DFT results

[PBE+D3(BJ)] orthorhombic CsNa2BO3 (Pmmn, #59), (100) face, 14.7 Å thin film (remark: doubtful: it includes the strain energy of another functional's geometry): surface energy = 0.83 J/m2